Measurements on BaTiO3 (phase not stated) find an electron mass of 10 m_e (smallest effective mass, slightly oxygen-deficient). PBEsol gives cubic perovskite barium titanate a me* of 0.56 m_e.
revTPSS predicts that Ti2PdPtGeSi (P-4m2) (superlattice period 2 + 2) (remark: doubtful) has a me* of 1.09 m_e.
LDA gives K2PtS2 (Immm) a me* of 0.62 m_e.
PBE gives Li2AgAuPd2O4 (Pmm2) (superlattice period 2 + 2) (remark: doubtful: the gap is so narrow that the bands may be inverted) a me* of 0.77 m_e.
SCAN predicts that HfSi2C3 (P63mc) has a me* of 0.64 m_e.
PBE predicts that scandium tantalate (Cmmm) (remark: doubtful) has a me* of 0.87 m_e.
LDA predicts that HfSnCl8 (P2) (superlattice period 1 + 1) has a me* of 2.61 m_e.
revPBE gives AlGaP2 (P-4m2) (3 + 3 superlattice) a me* of 0.37 m_e.
r²SCAN+rVV10 predicts that Mo2SSe3 (P3m1) has a me* of 0.54 m_e.
r2SCAN gives Pb2Cd2Se2TeS (Pm) (superlattice period 1 + 1) a me* of 0.20 m_e.
PBE gives layered hexagonal AlN (P63/mmc) a me* of 0.31 m_e.
PBEsol predicts that sinoite (disilicon dinitride oxide) has a me* of 0.60 m_e.